Computed values

Compound, Symmetry, System, Functional, Remark, Mean phonon-defect scattering rate at 2 THz (mass perturbation only) [ns⁻¹], Mean phonon-defect scattering rate at 3 THz (mass perturbation only) [ns⁻¹], Mean phonon-defect scattering rate at 4 THz (mass perturbation only) [ns⁻¹], Mean phonon-defect scattering rate at 6 THz (mass perturbation only) [ns⁻¹], Mean phonon-defect scattering rate at 8 THz (mass perturbation only) [ns⁻¹], Mean phonon-defect scattering rate at 12 THz (mass perturbation only) [ns⁻¹]
4H-SiC, "P63mc, no. 186", "point defect Zr_Si, 1×10²⁰ cm⁻³ neutral defects on silicon k sites in 4H", PBEsol (partly with r²SCAN force constants) + T-matrix and Boltzmann transport, "the same calculation in r2SCAN missed its lab check; from a small supercell, whose images affect the defect strongly", 0.51, 3.5, 20, 290, 78, 58